crystal & case & theory & remark & stable charge q between the valence and conduction band edges of a-InGaZnO$_4$ [e] \\
\hline
O vacancy with added H and F near the interface of amorphous SiO$_2$ on amorphous InGaZnO$_4$ & 3.3 Å deep in a-InGaZnO$_4$, measured from interface 1 & DFT-HSE06 & one site in one model; shallow levels aren't counted & 2 \\